We ran RPBE on the fcc Ir(111) / FeB-type TiSi(010) junction (listed from the bottom up, matched at 15:3 surface cells, strained by up to 1.3%, each crystal's close-packed rows turned from the last one's by 8°) (remark: the same calculation in r2SCAN missed its lab check; an idealized interface) and found that its adhesion work of TiSi atop Ir is 3.87 J m-2. When the Si-terminated fluorite CoSi2(111) / 4 atomic planes of hcp Ti(0001) / Si-terminated fluorite CoSi2(111) junction (bottom-to-top order, 7:12:7 commensurate interface supercell (surface cells per layer), max. strain 1.5%, layer-to-layer twist of close-packed rows 11°, then 11°, top and bottom electrodes aligned) is calculated with RPBE (remark: the same calculation in r2SCAN missed its lab check; an idealized interface; a layer is distorted or partly rebuilt), the work of adhesion (between the lower CoSi2 and the Ti) is 3.35 J/m² and the adhesion energy Wad between the Ti film and the top CoSi₂ is 3.39 J m-2.